OH-terminated α-cristobalite SiO₂(101) bearing 4.9 single Si–OH groups per square nanometer, C atom (in C10H10LaO3; bonded to H, 2 C and La; C-C 1.41 to 1.42 Å, C-La 2.83 Å; one of 5 alike) of the adsorbed product of the step O-La(C5H5)2* + O3 → O-La(C5H5)(C5H5O3)* (earlier: LaCp3 binds at O-H and loses Cp as CpH), areal coverage of 0.61 per square nanometer
functional: HSE06 ΔSCF on r²SCAN+rVV10 geometries
remark: not checked against measurements; the product may have lower forms
core-level C 1s binding-energy shift (relative to C bonded to H, 2 C and La in gaseous LaCp3): -0.34 eV